| Crystal | Space group | System | Functional | Result |
|---|---|---|---|---|
| orthorhombic diantimony trisulfide | - | at 300 K | r2SCAN+rVV10 | median v_g (heat carriers, lowest-κ direction) 1.3 km s⁻¹; median lifetime of the phonons responsible for heat conduction along the hardest heat-flow direction 29 ps |
| Y2TeO6 | P21/c | at 300 K | r2SCAN | median speed of heat-carrying phonons along the highest-κ direction 2.6 km s⁻¹; median lifetime of heat-carrying phonons along the direction of highest thermal conductivity 9.8 ps |
| PtP2S6 | C2, #5 | at 600 K | r2SCAN+rVV10 | median v_g (heat carriers, lowest-κ direction) 1.6 km s⁻¹; median lifetime of the phonons responsible for heat conduction along the hardest heat-flow direction 29 ps |
| V2O3F | Imma, #74 | at 300 K | r2SCAN+U | median speed of heat-carrying phonons along the highest-κ direction 3.7 km s⁻¹; median lifetime of heat-carrying phonons along the direction of highest thermal conductivity 6.9 ps |
| InBS2 | R-3m, #166 | at 300 K | r2SCAN | median v_g (heat carriers, lowest-κ direction) 1.2 km s⁻¹; median lifetime of the phonons responsible for heat conduction along the hardest heat-flow direction 6.4 ps |
| CsKYb2P2 | P4mm | at 300 K | r2SCAN+rVV10 | median v_g (heat carriers, lowest-κ direction) 0.99 km s⁻¹; median lifetime of the phonons responsible for heat conduction along the hardest heat-flow direction 10 ps |
| indium monoantimonide-IV | Cmcm, #63 | at 300 K | r2SCAN+rVV10 | median v_g (heat carriers, lowest-κ direction) 1.1 km s⁻¹; median lifetime of the phonons responsible for heat conduction along the hardest heat-flow direction 53 ps |
| ZnErAsO | P4/nmm, #129 | at 600 K | r2SCAN | median v_g (heat carriers, lowest-κ direction) 2.1 km s⁻¹; median lifetime of the phonons responsible for heat conduction along the hardest heat-flow direction 16 ps |